| Formula | Symmetry | Method | Result |
|---|---|---|---|
| InAuZr6 | P4/mmm, #123 | r²SCAN | mean Bader charge (Zr) 0.64 e; mean Bader charge (Au) -2.29 e; mean Bader charge (In) -1.54 e |
| Sc5AgZn4 | P4/mmm | r²SCAN | mean Bader charge (Sc) 1.47 e; mean Bader charge (Ag) -1.54 e; mean Bader charge (Zn) -1.45 e |
| Mg2KCsP2 | P4mm, #99 | r2SCAN+rVV10 | mean Bader charge (Cs) 0.67 e; mean Bader charge (K) 0.76 e; mean Bader charge (Mg) 1.60 e; mean Bader charge (P) -2.31 e |
| La3Co7C2 | R-3m | r²SCAN | mean Bader charge (La) 1.12 e; mean Bader charge (Co) -0.17 e; mean Bader charge (C) -1.09 e |
| ZnGeAsP | I212121, #24 | r²SCAN | mean Bader charge (Zn) 0.62 e; mean Bader charge (Ge) 0.64 e; mean Bader charge (As) -0.55 e; mean Bader charge (P) -0.71 e |
| TlPbBiS3 | P21/m | r2SCAN+rVV10 | mean Bader charge (Tl) 0.60 e; mean Bader charge (Pb) 1.04 e; mean Bader charge (Bi) 1.36 e; mean Bader charge (S) -1.00 e |
| Ni2Zr3Hf | P4mm, #99 | r²SCAN | mean Bader charge (Hf) 0.71 e; mean Bader charge (Zr) 0.82 e; mean Bader charge (Ni) -1.40 e |
| Nb2IrB2 | P4/mbm | r²SCAN | mean Bader charge (Nb) 1.38 e; mean Bader charge (Ir) -1.18 e; mean Bader charge (B) -0.79 e |
| Ag3KRb2As2 | R-3m, #166 | r2SCAN+rVV10 | mean Bader charge (Rb) 0.73 e; mean Bader charge (K) 0.81 e; mean Bader charge (Ag) -0.13 e; mean Bader charge (As) -0.93 e |
| PtY4Te2S | P2/m, #10 | r2SCAN+rVV10 | mean Bader charge (Y) 1.74 e; mean Bader charge (Pt) -2.49 e; mean Bader charge (Te) -1.42 e; mean Bader charge (S) -1.64 e |
| C6H6AgClO4 | Cmcm | r2SCAN+rVV10 | mean Bader charge (Ag) 0.71 e; mean Bader charge (H) 0.10 e; mean Bader charge (C) -0.06 e; mean Bader charge (O) -1.04 e; mean Bader charge (Cl) 3.27 e |
| FeTeO3F | P21/c, #14 | r2SCAN+U | mean Bader charge (Fe) 2.02 e; mean Bader charge (Te) 2.46 e; mean Bader charge (O) -1.23 e; mean Bader charge (F) -0.78 e |